According to LDA (VWN), trigonal TiAsCl (P3m1, trigonal) has a computed E_gap of 0.46 eV. According to PET-MAD-S 1.6+D3(BJ) (machine-learned potential), InSbSeTe2 (Pm) has a volume of 29.7 Å3/atom. At the MACE-MPA-0 (machine-learned potential) level, a neutral Hf-site vacancy (VHf) (site 1 of 3) in orthorhombic Hf3P2 (Pnma, orthorhombic) (40-atom cell, Hf-rich) shows an energy of formation of 2.58 eV. According to DFT-PBE, the (110) surface of sphalerite (ZnS) (7.6 Å film) (remark: doubtful: it includes the strain energy of another functional's geometry) has a γ_surf of 0.40 J m⁻². At the DFT-PBEsol level, the (11-20) surface of rhombohedral TaHgS2 (R-3m, rhombohedral) (9.9 Å film) shows a work function of 4.94 eV. At the PET-OMat-S (machine-learned potential) level, monoclinic Si6C3SnGe2 (Cm, monoclinic) shows a ΔHf of 0.35 eV/atom. According to DFT (LDA), the (010) surface of orthorhombic PtNiSi2 (Pmc2_1, orthorhombic) (5.7 Å film) has an average nearest-neighbor distance ⟨dNN⟩ of 2.277 angstrom, a vertical distance between the film's topmost and bottommost nuclei of 4.439 angstrom and a shortest interatomic contact of 2.251 angstrom. According to DFT-PBEsol, Fe7WNi2 (Amm2) has an avg. distance from W to its 8 NNs of 2.475 angstrom. According to DFT (LDA), a Cl atom occupying an O lattice site (ClO) in pyrite-type RuO2 (1 in 16) (remark: doubtful: the average over energy may be far from the value at the Fermi level itself, and can even change the other way) has a density of states within about 0.4 eV of the Fermi energy of 0.503 states/eV per atom. At the DFT-PBEsol level, a Zn atom occupying an Al lattice site (ZnAl) in rhombohedral GaAlO3 (R-3, rhombohedral) (25% Zn) shows a net spin magnetisation per cell of 0.999 μB and a largest single-site spin moment (m_max) of 0.108 μB. At the CHGNet 0.3.0 (machine-learned potential) level, the (100) surface of TiNbO4 (Cmmm) (9.9 Å film) shows a γ_surf of 0.58 J m⁻². At the rev-vdW-DF2 level, a two-dimensional structure of monoclinic Sn2SSe3 (Pc, monoclinic) (1 layer) (remark: doubtful) shows an electron effective mass m* of 0.34 m0. According to DFT-PBE, hexagonal AuMg3 (P6_3/mmc, hexagonal) has a ΔHf of -0.37 eV/atom. At the DFT-r2SCAN level, Br substituting for P in Nb2CP (P63/mmc) (1 in 8) shows a length of lattice vector a of 3.324 angstrom, a c of 11.59 angstrom, a mean distance between the dopant and its 6 nearest neighbours of 2.728 angstrom and a per-atom volume change ΔV/V0 of 1.592 %. According to DFT (LDA), the (110) surface of rock-salt NiH (9.1 Å film) has a work function of 4.35 eV. According to DFT-PBE, orthorhombic WNb2VO8 (Pmmm, orthorhombic) has a density of states within about 0.4 eV of the Fermi energy of 0.495 states/eV per atom, a DOS spin polarization near EF of 34.29 % and a largest single-site spin moment (m_max) of 1.648 μB. According to DFT-PBEsol, the (010) surface of orthorhombic LaAu (Cmcm, orthorhombic) (11.4 Å film) has an average nearest-neighbor distance ⟨dNN⟩ of 3.086 angstrom, a vertical distance between the film's topmost and bottommost nuclei of 8.694 angstrom and a shortest interatomic contact of 3.028 angstrom. According to PBE+D3(BJ), a neutral W-site vacancy (VW) in 2H-WSe2 (24-atom cell) has an average nearest-neighbor outward relaxation at the defect site of -0.037 angstrom and a greatest distance moved by any host atom of 0.051 angstrom. At the revPBE+D3(BJ) level, a (001) slab of CdO (about 12 Å thick, with Zn for the outermost Cd) (remark: doubtful) shows a density of states within about 0.2 eV of the Fermi energy of 0.043 states/eV per atom. At the DFT-PBE level, monoclinic Ti5NiPd2Si8 (Pm, monoclinic) shows a mixing energy relative to Ti5Pd3Si8 and Ti5Ni3Si8 in the Pm structure of 12.59 meV atom⁻¹. According to DFT-PBE, the (0001) surface of delta-Al3Ni2 (19.6 Å film) has an average nearest-neighbor distance ⟨dNN⟩ of 2.439 angstrom, a vertical distance between the film's topmost and bottommost nuclei of 18.05 angstrom and a shortest interatomic contact of 2.425 angstrom. At the PET-OMAD-S (machine-learned potential) level, hexagonal SnSi (P6_3mc, hexagonal) shows a maximum phonon frequency at Γ (simulation cell) of 337.6 1/cm and an alloy formation energy referenced to the P63/mmc phases of silicon and tin of 137.9 meV atom⁻¹. According to optB88-vdW, YNbO4 (P2/c) has a computed largest Eg near the Fermi energy of 3.324 eV and a computed energy gap between occupied and unoccupied states of 3.324 eV. In the lab, YNbO4 (C2/c) shows a band gap of 4.1 eV. According to DFT-HSE06, the (110) surface of CuInTe2 (I-42d) (6.5 Å film) has an E_vac − E_CBM of 4.43 eV. At the DFT-r2SCAN level, orthorhombic Si5C4Ge (Imm2, orthorhombic) shows a ΔHf of -0.04 eV/atom. At the DFT-PBE level, a (11-20) slab of MoN (about 9 Å thick, with Ti for the outermost Mo) shows an average nearest-neighbor distance ⟨dNN⟩ of 2.101 angstrom, a separation of the outermost nuclei along the surface normal of 6.916 angstrom and a nearest-neighbour separation between a substitutional atom and the host film of 2.015 angstrom. According to HSE06@PBE, a two-dimensional structure of monoclinic YCl3 (C2/m, monoclinic) (1 layer) has a valence band maximum below the vacuum level of 9.35 eV. At the DFT (LDA) level, rhombohedral Zn5S2Te3 (R3m, rhombohedral) shows a computed Eg (direct) of 0.201 eV. At the rigid-ion Morse (force field) level, rhombohedral Mg3ZnSn2Si2O12 (R3, rhombohedral) shows a bulk modulus B of 158 GPa. At the DFT (LDA) level, a Ni atom occupying a Co lattice site (NiCo) in orthorhombic ZrCoH3 (Cmcm, orthorhombic) (12.5% Ni) shows a density of states within about 0.4 eV of the Fermi energy of 0.439 states/eV per atom, a net spin magnetisation per cell of 0.000 μB and a largest single-site spin moment (m_max) of 0.000 μB. At the DFT-PBE level, a Sn atom occupying a Bi lattice site (SnBi) in beta-Bi2Ti4O11 (1 in 4) shows a length of lattice vector a of 14.95 angstrom, a b-axis length of 3.786 angstrom, a c of 10.32 angstrom, a mean distance between the dopant and its 5 nearest neighbours of 2.267 angstrom and a per-atom volume change ΔV/V0 of 0.161 %. According to DFT-PBEsol, the (11-20) surface of hcp Lu (7.0 Å film) (remark: doubtful: it includes the strain energy of another functional's geometry) has a γ_surf of 1.24 J m⁻².